Computed values

Calculations on an orthorhombic HfIr(111) slab (Cmcm) with r2SCAN yield a workfunction of 4.34 eV.
Calculations on a monoclinic Ta4Nb3Te14(20-1) slab (C2/m) with r2SCAN+rVV10 yield a workfunction of 5.00 eV.
Calculations on a monoclinic La4Pt9Ga24(130) slab (C2/m) with r2SCAN yield a workfunction of 3.63 eV.
With r2SCAN, we obtain for a MnP-type palladium monogermanide(101) slab a workfunction of 4.83 eV.